Calculations on Co₇P₄ [P6̄m2, #187] with DFT (r2SCAN) yield a N(E) within ~0.4 eV of EF of 0.745 states/eV per atom, a spin polarisation near the Fermi level of -48.65 % and a largest atomic spin magnetic moment of 1.335 μB. Calculations on a (100)-oriented Ni₂CuAl surface [I4/mmm, #139] (7.4 Å slab) with DFT (LDA) (remark: doubtful: it includes the strain energy of another functional's geometry) yield a surface energy per unit area of 2.4 J/m^2. With r2SCAN+D3(BJ)-ATM+SOC, we obtain for Th₂Pd₂In [P4/mbm, #127] a N(E) within ~0.2 eV of EF of 0.673 states/eV per atom. With DFT (r2SCAN), we obtain for a (112̄0)-oriented Sr₂PtNiO₆ surface [R3̄, #148] (11.1 Å slab) an electron affinity χ of 5.5 eV.